First-principles data

[MACE-MPA-0 (machine-learned potential)] Rh2MnAl (P4/mmm): frequency of the lowest Γ-point optical mode (negative values denote imaginary frequencies) = 129.6 cm-1
[DFT-r2SCAN] PbGeSeTe (No. 160): frequency of the lowest Γ-point optical mode (negative values denote imaginary frequencies) = 48.22 cm-1, in-plane (⊥ c) lattice thermal conductivity at 300 K = 1.192 W m⁻¹ K⁻¹
[PET-OMAD-S+D3(BJ) (machine-learned potential)] Sc2GaAl2N5 (I-4m2): frequency of the lowest Γ-point optical mode (negative values denote imaginary frequencies) = 90.64 cm-1
[PET-OMat-S (machine-learned potential)] γ′-trinickel aluminide, -1% axial strain in the [001] direction: frequency of the lowest Γ-point optical mode (negative values denote imaginary frequencies) = 205.1 cm-1
[vdW-DF] GaAuBi2 (No. 160): frequency of the lowest Γ-point optical mode (negative values denote imaginary frequencies) = 14.97 cm-1
[HISS] Co3Si (No. 194), +1.2% axial strain in the [0001] direction: frequency of the lowest Γ-point optical mode (negative values denote imaginary frequencies) = -260.8 cm-1
[DFT-PBEsol] BaSr3Mg2As4 (Cm), +1.5% uniaxial strain along [001], other dimensions held: frequency of the lowest Γ-point optical mode (negative values denote imaginary frequencies) = 66.36 cm-1
[DFT-PBEsol] CsLuSTe (R3m), on the lattice of CsLaSTe: frequency of the lowest Γ-point optical mode (negative values denote imaginary frequencies) = 40.15 cm-1, direction-averaged optical dielectric constant = 5.910, directionally averaged long-wavelength refractive index = 2.431, birefringence (ne − no) = -0.339
[DFT-r2SCAN] Cu2CdSnS2Te2 (No. 42), at a pressure of 2 GPa: frequency of the lowest Γ-point optical mode (negative values denote imaginary frequencies) = 43.09 cm-1
[PET-OMat-S (machine-learned potential)] Mg3BeSTe3 (No. 160): frequency of the lowest Γ-point optical mode (negative values denote imaginary frequencies) = 57.47 cm-1
[PET-OMAD-S (machine-learned potential)] CaZn2O3 (No. 157): frequency of the lowest Γ-point optical mode (negative values denote imaginary frequencies) = 97.93 cm-1
[PET-MAD-S 1.6 (machine-learned potential)] PbSi3CGe3 (No. 25), +3.6% biaxial strain parallel to (100): frequency of the lowest Γ-point optical mode (negative values denote imaginary frequencies) = 79.34 cm-1